DFT results

crystal & space group & functional & remark & formation energy [eV per atom] & expt. \\
\hline
monoclinic Zn₂Si₂P₃Sb & C2 & r2SCAN+rVV10 & doubtful: it includes the strain energy of another functional's geometry & -0.25 & - \\
trigonal HfTi₄Se₁₀ & P-3m1 & DFT-PBEsol & doubtful: it includes the strain energy of another functional's geometry & -1.16 & - \\
tetragonal IrRh₃ & P4/mmm & RPA@r2SCAN & - & 0.01 & - \\
tetragonal IrRh₂Pt & I-4m2 & DFT-HSE06 & - & 0.01 & - \\
orthorhombic Ga₃Al₂As₄Sb & Imm2 & DFT (LDA) & doubtful: it includes the strain energy of another functional's geometry & -0.30 & - \\
cubic Fe₄Al₃Ge & Im-3m & MACE-MPA-0 (machine-learned potential) & - & -0.26 & - \\
tetragonal Cs₂AgF₅ & P4/mmm & rVV10 & doubtful: it includes the strain energy of another functional's geometry & -2.10 & - \\
orthorhombic Cd₂Zn₂SSe₃ & Amm2 & DFT-PBEsol & - & -0.63 & - \\
monoclinic Ga₂Al₂P₃Sb & C2 & DFT-PBEsol & - & -0.36 & - \\
orthorhombic Ca₂SnSb₂ & Immm & MACE-MPA-0 (machine-learned potential) & - & -0.69 & - \\
hexagonal K₃P & P6₃/mmc & DFT-PBEsol & - & -0.23 & - \\
orthorhombic TiTaW₆ & Amm2 & DFT-HSE06 & - & -0.05 & - \\
SrRuHgH6 & R3m & r2SCAN+D3(BJ)+SOC & - & -0.26 & - \\
monoclinic Rb₂AuCuSe₂ & C2/m & DFT (LDA) & doubtful: it includes the strain energy of another functional's geometry & -0.66 & - \\
tetragonal LiAlS₂ & I-42d & DFT-HSE06 & - & -1.41 & - \\
rhombohedral AlGaAsSb & R3m & PET-OMAD-S (machine-learned potential) & - & -0.19 & - \\
rhombohedral SrCaBr₂ & R-3m & vdW-DF3-opt2 & - & -1.62 & - \\
Al2NiSi & P63/mmc & DFT-PBEsol & - & -0.18 & - \\
tetragonal Cs₂BiOF₅ & I4mm & optB88-vdW & doubtful: it includes the strain energy of another functional's geometry & -2.33 & - \\
rhombohedral W₂C & R-3m & DFT-PBEsol & - & -0.05 & W2C (phase not stated): formation enthalpy = -26 kJ/mol (298 K) \\
tetragonal SeO₂ & P4₂/mbc & SCAN+rVV10 & - & -0.83 & formation enthalpy = -225.4 kJ/mol (298 K) \\
cubic Ca₈CoPt & Fm-3m & r2SCAN-L & - & -0.15 & - \\
triclinic Ag₂HgBr₂I₂ & P1 & LAK & doubtful: it includes the strain energy of another functional's geometry & -0.58 & - \\
LiFe2IO6 & R3 & DFT-r2SCAN & - & -1.25 & - \\